| crystal | space group | method | result |
|---|---|---|---|
| L21 InPd2Sc | - | DFT-r2SCAN | bulk elastic modulus 133 GPa |
| Tl2FeS5 | C2 | DFT-r2SCAN | density ρ 4.77 g/cm³; decomposition energy (negative if stable) 90 meV atom⁻¹; cohesive energy 3.24 eV/atom |